Computed values

With r2SCAN+rVV10, we obtain for NbSe3 in P2_1/m an energy of formation of -0.8 eV/atom.

Calculations on Mg2HgSe3 in Cc with HSE yield a calculated band gap of 2.2 eV.

Calculations on HfZr5N4 in C2/m with Eliashberg theory (on r2SCAN's linear response, with PBEsol's spin-orbit correction) yield a coherence length without defects in r2SCAN, with any correction for spin-orbit coupling of 96 nm, a product of λ and the phonons' mean square energy in r2SCAN, with any correction for spin-orbit coupling of 642 meV² and a logarithmic mean energy of the phonons that couple in r2SCAN, with any correction for spin-orbit coupling of 22.5 meV.

Calculations on SrAuO2 in C2/m with PBE0, of the electrons alone, at long wavelengths yield a birefringence of 0.369 and a refractive index of 2.229.